| crystal | space group | system | functional | remark | result |
|---|---|---|---|---|---|
| Co2CrTe6 | R3 | - | r2SCAN | - | stiffness coefficient c14 2.3 GPa |
| Ir2InGa | P4/mmm | 193Ir Mössbauer spectrum | r2SCAN | - | quadrupole splitting (QS) at the Ir site 1.37 mm/s; Ir-site V_zz 8.88 ×10²¹ V/m²; η of the EFG at Ir 0.00 |
| BiTe | P-3m1 | electrons | r2SCAN with spin–orbit coupling | The undoped crystal's own electrons and holes change the coefficient by 10 μV/K or more up to 10²⁰ per cm³ at 300 K, up to 10²⁰ at 600 K and up to 10²⁰ at 900 K, and the second set's often at heavier doping and lower temperature too. Those values, of which some even have their sign reversed, hang on the overlap, and on giving electrons and holes the same relaxation time. r2SCAN can close a real gap. HSE06 gives these bands no gap | Seebeck coefficient α for a doping density of 1e+18/cm³ at 900 K -40 μV/K; Seebeck coefficient α for a doping density of 1e+19/cm³ at 900 K -43 μV/K; Seebeck coefficient α for a doping density of 1e+20/cm³ at 900 K -75 μV/K |
| cubic RhSi (100) deposited on sillenite-type Bi12SiO20 (100) | - | - | r2SCAN+rVV10 with HSE06 band edges | this method failed a lab check: a barrier's change between two metals on one substrate | E_c − E_F at the interface 0.77 eV |
| RhRu2La6 | C2/m | - | r2SCAN | - | Ru-site V_zz -5.55 ×10²¹ V/m²; η of the EFG at Ru 0.10; magnitude of the Ru quadrupole coupling constant 61.7 MHz; highest-frequency Ru NQR line 18.5 MHz; Rh-site V_zz -6.52 ×10²¹ V/m²; η of the EFG at Rh 0.12 |
| Sn3Pt12Ta | P4/mmm | - | r2SCAN | - | Ta-site V_zz -1.29 ×10²¹ V/m²; magnitude of the Ta quadrupole coupling constant 98.6 MHz; highest-frequency Ta NQR line 21.1 MHz |
| TeOF2 | P21 | interstitial F, in the growth that favours it most | r2SCAN+rVV10 with HSE06 band edges | - | formation energy for E_F in the middle of the band gap 0.92 eV |
| Al7Au3Sc | R-3c | - | r2SCAN | - | magnitude of the Au quadrupole coupling constant 83.6 MHz; highest-frequency Au NQR line 42.5 MHz |